compound  system  method  remark  thermodynamically stable charge state across the entire band gap of Si [e]
Si dangling bond (backed by three O) with added H near the interface of nitrided SiO2 on Si(001)  in the amorphous SiO₂, 5.9 Å away from interface 1  HISS  one site in one model; shallow levels aren't counted; a lower structure may be missing  0.00
vacant O site near the junction of Si₄O₅N₂ with the (001) surface of Si  distance to interface 1 = 4.3 Å, in a-Si₄O₅N₂, Si coordination number 2  TASK  one site in one model; shallow levels aren't counted  0.00
an O vacancy near the interface of HfSiO4 on Si(001)  0.4 Å into the amorphous HfSiO4 from interface 1, the upper (001) face of Si against HfSiO4, at a site bonded to 1 Hf + 1 Si  DFT (r2SCAN)  one site in one model; shallow levels aren't counted  0.00
a Si dangling bond (backed by two Si and one O) with B in place of the Si near the interface of HfO2 on Si(001)  0.6 Å into the Si from interface 2, the lower (001) face of Si against HfO2  HISS  one site in one model; shallow levels aren't counted  0.00
an N dangling bond (backed by two Si) near the interface of Si3N4 on Si(001)  4.2 Å into the amorphous Si3N4 from interface 2  hybrid DFT (HSE06)  one site in one model; shallow levels aren't counted  -1